Computed values

FeMnGe (100) in Pnma, d_slab = 12.8 Å | PBEsol | electronic density of states near the Fermi level (within about 0.2 eV) 0.645 states/eV per atom | spin polarization near E_F -29.81 % | maximum local spin moment 3.327 Bohr magnetons
Sn4InSr (010) in Immm, d_slab = 14.0 Å | HSE06 | electronic density of states near the Fermi level (within about 0.2 eV) 0.362 states/eV per atom
PtBa2, film, in (11-20) orientation,, ~9 Å thick | vdW-DF3-opt2 | electronic density of states near the Fermi level (within about 0.2 eV) 0.633 states/eV per atom
AlZr2N (11-20) in R-3m, d_slab = 4.8 Å | r2SCAN | electronic density of states near the Fermi level (within about 0.2 eV) 0.453 states/eV per atom
ZnNiBe6 (11-20) in R-3m, d_slab = 5.5 Å | HSE06 | electronic density of states near the Fermi level (within about 0.2 eV) 0.287 states/eV per atom
CaLaPd4Ge2 in P-6m2 | HSE06 | electronic density of states near the Fermi level (within about 0.2 eV) 0.460 states/eV per atom
CoPdNi in C2/m, (100) surface, 15.9 Å film | r2SCAN+rVV10 | electronic density of states near the Fermi level (within about 0.2 eV) 0.844 states/eV per atom | spin polarization near E_F -68.92 % | maximum local spin moment 2.144 Bohr magnetons
NiCo2VSi5 in P3m1 | PBEsol | electronic density of states near the Fermi level (within about 0.2 eV) 0.251 states/eV per atom | shear modulus (VRH average) 80.27 GPa | Young's modulus E in the Hill approximation 211.1 GPa | elastic tensor component C11 312.7 GPa | elastic tensor component C12 127.2 GPa | elastic tensor component C13 133.0 GPa
PtRh2V3 (110) in P4/mmm, d_slab = 7.6 Å | OFR2 | electronic density of states near the Fermi level (within about 0.2 eV) 1.262 states/eV per atom
SnGe in P63mc | PBEsol | electronic density of states near the Fermi level (within about 0.2 eV) 0.039 states/eV per atom
SnZnPdIr (100) in I-4m2, d_slab = 8.3 Å | LDA (remark: doubtful) | electronic density of states near the Fermi level (within about 0.2 eV) 0.463 states/eV per atom
SrZn2Sn2 in P21/m, (100) surface, 9.4 Å film | HSEsol (remark: doubtful) | electronic density of states near the Fermi level (within about 0.2 eV) 0.231 states/eV per atom